Computed values

Crystal  System  Functional  Remark  Result
the reaction N(CH3)3* → CH3N(CH2)CH3* + H* on W(110)  -  optB88-vdW//rev-vdW-DF2  the same calculation in rev-vdW-DF2 missed its lab check  E_a from the adsorbed reactant 0.66 eV; transition-state energy relative to the gas-phase reactant -0.62 eV
splitting of RuO(C6H6)* into co-products RuO* and C6H6* on the (10-15) face of ruthenium  -  rev-vdW-DF2  this method missed its lab check; a bond is so stretched that an adsorbate may be little more than its pieces  E_a from the adsorbed reactant 0.30 eV
reaction Mo(C6H6)2* → Mo(cyclo[CCHCHCHCHCH])(C6H6)* + H* on Mo(110) precovered with 4.6 NH per nm²  in-plane cell area 1.75 nm²  optB88-vdW//rev-vdW-DF2  the same calculation in rev-vdW-DF2 missed its lab check on clean surfaces' barriers  E_a from the adsorbed reactant 0.94 eV; ΔΔE_TS (covered − clean, each vs. gas phase) 0.81 eV
reaction Ru(chd)(CO)3* → Ru(CO)3* + chd* on Ru/Si-terminated CsCl-type RuSi(110)  chd: 1,3-cyclohexadiene  optB88-vdW//rev-vdW-DF2  the same calculation in rev-vdW-DF2 missed its lab check; the path may rise further; only an estimate, as no saddle converged  E_a from the adsorbed reactant 0.27 eV; transition-state energy relative to the gas-phase reactant -0.46 eV
loss of one Cl atom from adsorbed Al(CH3)3Cl to the Co(0001) surface, leaving Al(CH3)3* and Cl*  -  optB88-vdW//rev-vdW-DF2  the same calculation in rev-vdW-DF2 missed its lab check; a bond is so stretched that an adsorbate may be little more than its pieces; only an estimate, as no saddle converged; a reactant or product has no intact minimum  E_a from the adsorbed reactant 0.16 eV
surface reaction Zn(acac)(ads) → Zn(ads) + acac(ads) on Rh(111)  acac: acetylacetonate  optB88-vdW//rev-vdW-DF2  the same calculation in rev-vdW-DF2 missed its lab check  E_a from the adsorbed reactant 0.43 eV
cleavage of adsorbed SiBrI into adsorbed SiBr and one I adatom on the Si-terminated (021) face of TiSi2 in the C49 structure (lattice constants ordered a < c < b)  -  RPBE//rev-vdW-DF2  the saddle has no imaginary mode on a rigid slab  E_a from the adsorbed reactant 0.01 eV
splitting of adsorbed CH3C(CH3)CH3 into adsorbed CH3C(CH2)CH3 and one hydrogen adatom on the nitrogen-terminated (10-11) plane of epsilon-phase TaN  -  r2SCAN+rVV10//rev-vdW-DF2  the same calculation in rev-vdW-DF2 missed its lab check  E_a from the adsorbed reactant 0.18 eV
surface decomposition of HCHO* to HCO* + H* on the Si termination of Mo3Si(110)  -  RPBE//rev-vdW-DF2  -  E_a from the adsorbed reactant 0.66 eV; transition-state energy relative to the gas-phase reactant 0.00 eV
surface decomposition of CH3CCH3* to CH3CCH2* + H* on the Si termination of NiSi2(111)  -  rev-vdW-DF2  this method missed its lab check  E_a from the adsorbed reactant 0.44 eV
bond cleavage in CHOH* yielding CH* and OH* on a hexagonal MoSi2(10-11) surface terminated by Si atoms  -  optB88-vdW//rev-vdW-DF2  the same calculation in rev-vdW-DF2 missed its lab check  E_a from the adsorbed reactant 0.31 eV
SiH3OC(CH3)(CHC(CH3)(O))(a) fragmentation to acac(a) + SiH3(a) on (111)-oriented CoSi2 with a terminating layer of Si  acac: acetylacetonate  RPBE//rev-vdW-DF2  a lower, chelated state may have been missed; the reactant is unbound in this method, so this means little  E_a from the adsorbed reactant 0.39 eV
CH3NHCH2CH2N(CH3)CH3* dissociation to CH3N(CH3)CH2CH2NCH3* + H* on the NiSi(111) surface exposing both Ni and Si  -  optB88-vdW//rev-vdW-DF2  the same calculation in rev-vdW-DF2 missed its lab check  E_a from the adsorbed reactant 0.66 eV; transition-state energy relative to the gas-phase reactant -1.24 eV
elementary step SiHCl2* → SiHCl* + Cl* on the Si-terminated (210) surface of HfSi (cell with b < c < a)  -  optB88-vdW//rev-vdW-DF2  the same calculation in rev-vdW-DF2 missed its lab check  E_a from the adsorbed reactant 0.10 eV
conversion of adsorbed cyclo[C(CH)CCHCHCH] into adsorbed CHCCHCHCHC on the Si-terminated (011) face of IrSi (axis order b < a < c)  -  rev-vdW-DF2  this method missed its lab check; a much lower path may exist  E_a from the adsorbed reactant 1.55 eV
Mo(NH3)F5* rearrangement to Mo(NH2)(HF)F4* over Mo/N-terminated β-Mo2N(001)  -  optB88-vdW//rev-vdW-DF2  the same calculation in rev-vdW-DF2 missed its lab check; a reactant or product has no intact minimum; further bonds break past the saddle  E_a from the adsorbed reactant 0.67 eV
the reaction CO* → C* + O* on Co/Si-terminated CoSi(100)  -  rev-vdW-DF2  this method missed its lab check  E_a from the adsorbed reactant 2.74 eV; transition-state energy relative to the gas-phase reactant 0.65 eV
the reaction CHCC(C)CHCHC* → CCHCHC(C)CC* + H* on Ir(211)  -  rev-vdW-DF2  this method missed its lab check  E_a from the adsorbed reactant 0.92 eV
dissociation of Sc(CH3CH(CH2)CH3)Cl2* into ScCl2* and CH3CH(CH2)CH3* on Al/Sc-terminated Al3Sc(111)  -  rev-vdW-DF2  this method missed its lab check; an earlier saddle may be higher  E_a from the adsorbed reactant 0.19 eV
reaction dmbd* → CH3C(CH2)C(CH2)CH2* + H* on Al-terminated RuAl(100)  dmbd: 2,3-dimethylbutadiene  r2SCAN+rVV10//rev-vdW-DF2  the same calculation in rev-vdW-DF2 missed its lab check  E_a from the adsorbed reactant 1.42 eV; transition-state energy relative to the gas-phase reactant -0.51 eV
surface decomposition of NbBr4* to NbBr3* + Br* on the Si termination of NbSi2(10-12)  -  RPBE//rev-vdW-DF2  -  E_a from the adsorbed reactant 0.12 eV
Al(CH3)F2* dissociation to AlF2* + CH3* on Al3Ta(110)-Al  -  optB88-vdW//rev-vdW-DF2  the same calculation in rev-vdW-DF2 missed its lab check  E_a from the adsorbed reactant 0.97 eV; transition-state energy relative to the gas-phase reactant -1.13 eV
H atom transfer from adsorbed CH3NH2 to the Si-terminated (112) surface of tetragonal WSi2, leaving CH2NH2*  -  RPBE//rev-vdW-DF2  -  E_a from the adsorbed reactant 1.67 eV; transition-state energy relative to the gas-phase reactant 0.92 eV
loss of one O atom from adsorbed N2O to the Ni(111) surface, leaving N2* and O*  -  optB88-vdW//rev-vdW-DF2  the same calculation in rev-vdW-DF2 missed its lab check  E_a from the adsorbed reactant 0.08 eV; transition-state energy relative to the gas-phase reactant -0.53 eV
reaction Ti(CH3CH(CH3)O)N* → TiN* + CH3CH(CH3)O* on N/Ti-terminated TiN(100)  -  optB88-vdW//rev-vdW-DF2  the same calculation in rev-vdW-DF2 missed its lab check  E_a from the adsorbed reactant 1.61 eV
reaction SiH2I(a) → SiHI(a) + H(a) on δ-Ni2Si(100), Ni termination, b < a < c axis convention  -  RPBE//rev-vdW-DF2  a pose with a barely broken bond is lower  E_a from the adsorbed reactant 0.50 eV
conversion of adsorbed C2H6 to 2 CH3 adsorbates on the (210) surface of TiSi (Si-terminated, axis order b < c < a)  -  rev-vdW-DF2  this method missed its lab check  E_a from the adsorbed reactant 2.44 eV; transition-state energy relative to the gas-phase reactant 2.08 eV
Hf(NH)Cl4* dissociation to Hf(NH)Cl3* + Cl* on the HfN(100) surface exposing both Hf and N  -  r2SCAN+rVV10//rev-vdW-DF2  the same calculation in rev-vdW-DF2 missed its lab check; the program warned about an electronic state; the barrier may be too low, as DFT didn't follow the whole path  E_a from the adsorbed reactant 0.59 eV
Al(C2H5)(acac)* decomposition to Al(C2H5)* and acac* over Al/Ir-terminated IrAl(110)  acac: acetylacetonate  r2SCAN+rVV10//rev-vdW-DF2  the same calculation in rev-vdW-DF2 missed its lab check; the saddle has no imaginary mode on a rigid slab; the surface itself rearranges; a much lower path may exist  E_a from the adsorbed reactant 1.57 eV
surface decomposition of CH3NH2* to CH3NH* + H* on the Al termination of Al3Ti(110)  -  RPBE//rev-vdW-DF2  -  E_a from the adsorbed reactant 1.35 eV; transition-state energy relative to the gas-phase reactant 0.77 eV
the reaction H2O2* → OOH* + H* on Cu(111)  -  r2SCAN+rVV10//rev-vdW-DF2  the same calculation in rev-vdW-DF2 missed its lab check; a lower path, on which other bonds change too, may exist  E_a from the adsorbed reactant 0.79 eV; transition-state energy relative to the gas-phase reactant 0.25 eV
Al(CH3CH(CH2)CH3)3Cl* → Al(CH3CH(CH2)CH3)2Cl* + CH3CH(CH2)CH3* on the Al/Co-terminated CoAl(110) surface  -  rev-vdW-DF2  this method missed its lab check; an earlier saddle may be higher  E_a from the adsorbed reactant 0.47 eV